First-principles data

We ran HSE06 on r2SCAN geometries on an O atom (bonded to 1 In, 1 Ga and 1 Zn; to 2 In, 1 Ga and 1 Zn without the defect; 3.76 Å from the defect) at an O vacancy (charge 0; the missing O was bonded to 3 In and 1 Ga; nearest metals In at 2.0 Å, Ga at 2.0 Å, In at 2.2 Å, In at 2.5 Å and Zn at 3.5 Å) in low-density a-InGaZnO4 model with ρ = 4.75 g·cm⁻³ (remark: such values missed their lab check; a learned potential made the glass) and found that its ¹⁷O quadrupolar coupling constant C_Q is 4.70 MHz.